Calculated properties

DFT (r2SCAN) predicts that Sc2MgIn9 [P4/mmm] has a real part of the dielectric function at 633 nm of -24 and an imaginary part of the dielectric constant at a wavelength of 633 nm of 26.
DFT (r2SCAN) gives TiCrRhAl [F-43m] a real part of the dielectric function at 633 nm of 12 and an imaginary part of the dielectric constant at a wavelength of 633 nm of 29.
DFT (r2SCAN) gives Sr<sub>2</sub>CuAl<sub>7</sub> [P-4m2] a real part of the dielectric function at 633 nm of 1.3 and an imaginary part of the dielectric constant at a wavelength of 633 nm of 31.
r²SCAN+rVV10 gives In2S [P31m] a real part of the dielectric function at 633 nm of 1.5 and an imaginary part of the dielectric constant at a wavelength of 633 nm of 24.
DFT (r2SCAN) predicts that SrLa3Mg4 [Pmmm] has a real part of the dielectric function at 633 nm of -6.1 and an imaginary part of the dielectric constant at a wavelength of 633 nm of 16.
DFT (r2SCAN) gives La<sub>2</sub>Au<sub>3</sub>Zn [Fmmm] a real part of the dielectric function at 633 nm of -11 and an imaginary part of the dielectric constant at a wavelength of 633 nm of 8.8.
DFT (r2SCAN) gives YHf2Zr3N6 [C2/m] a real part of the dielectric function at 633 nm of -12 and an imaginary part of the dielectric constant at a wavelength of 633 nm of 1.9.
DFT (r2SCAN) gives Ti<sub>4</sub>Pd<sub>4</sub>Zn [I4/mmm] a real part of the dielectric function at 633 nm of 7.3 and an imaginary part of the dielectric constant at a wavelength of 633 nm of 22.
DFT (r2SCAN) gives Pt<sub>5</sub>AlSb [P4/mmm] a real part of the dielectric function at 633 nm of -4.6 and an imaginary part of the dielectric constant at a wavelength of 633 nm of 38.
DFT (r2SCAN) predicts that Hf<sub>2</sub>RhIr [Cmcm] has a real part of the dielectric function at 633 nm of 1.2 and an imaginary part of the dielectric constant at a wavelength of 633 nm of 20.
DFT (r2SCAN) predicts that WMo<sub>11</sub> [Immm] has a real part of the dielectric function at 633 nm of 3.5 and an imaginary part of the dielectric constant at a wavelength of 633 nm of 31.
DFT (r2SCAN) predicts that Au<sub>5</sub>In<sub>2</sub>Al [Cm] has a real part of the dielectric function at 633 nm of -18 and an imaginary part of the dielectric constant at a wavelength of 633 nm of 21.
DFT (r2SCAN) predicts that B2 ZrRu [Pm-3m] has a real part of the dielectric function at 633 nm of 4.1 and an imaginary part of the dielectric constant at a wavelength of 633 nm of 23.
DFT (r2SCAN) predicts that RhInGe [P-62m] has a real part of the dielectric function at 633 nm of -6.7 and an imaginary part of the dielectric constant at a wavelength of 633 nm of 17.
DFT (r2SCAN) gives Zn2In3Ga4 [C2/m] a real part of the dielectric function at 633 nm of -42 and an imaginary part of the dielectric constant at a wavelength of 633 nm of 22.
DFT (r2SCAN) gives La<sub>3</sub>Zn<sub>9</sub>Ga<sub>2</sub> [Immm] a real part of the dielectric function at 633 nm of -7.0 and an imaginary part of the dielectric constant at a wavelength of 633 nm of 24.
DFT (r2SCAN) gives ScNi [Pm-3m] a real part of the dielectric function at 633 nm of -0.97 and an imaginary part of the dielectric constant at a wavelength of 633 nm of 6.5.
DFT (r2SCAN) gives La<sub>2</sub>Rh<sub>2</sub>O<sub>7</sub> [Fd-3m] a real part of the dielectric function at 633 nm of 7.4 and an imaginary part of the dielectric constant at a wavelength of 633 nm of 0.57.
r²SCAN+rVV10 gives tetragonal InTe a real part of the dielectric function at 633 nm of 20 and an imaginary part of the dielectric constant at a wavelength of 633 nm of 5.4.
DFT (r2SCAN) gives Ca<sub>3</sub>Cu<sub>2</sub>Zn<sub>2</sub>Si<sub>4</sub> [Immm] a real part of the dielectric function at 633 nm of 6.7 and an imaginary part of the dielectric constant at a wavelength of 633 nm of 15.
DFT (r2SCAN) predicts that Ca2Pt4Zn3Al [P-4m2] has a real part of the dielectric function at 633 nm of -12 and an imaginary part of the dielectric constant at a wavelength of 633 nm of 19.
DFT (r2SCAN) predicts that Cu8As [I4/mmm] has a real part of the dielectric function at 633 nm of -11 and an imaginary part of the dielectric constant at a wavelength of 633 nm of 11.
DFT (r2SCAN) gives YRh<sub>3</sub>Zn<sub>2</sub> [P6/mmm] a real part of the dielectric function at 633 nm of -12 and an imaginary part of the dielectric constant at a wavelength of 633 nm of 17.
DFT (r2SCAN) gives D03 Cu<sub>3</sub>Al a real part of the dielectric function at 633 nm of -13 and an imaginary part of the dielectric constant at a wavelength of 633 nm of 1.3.